[HSE06] SrI2 [Pbca], (010) surface plane, d_slab = 22.7 Å: VBM depth below vacuum = 7.16 eV
[r2SCAN+D3(BJ)] TiGeTe4, atomically thin sheet: VBM depth below vacuum = 4.83 eV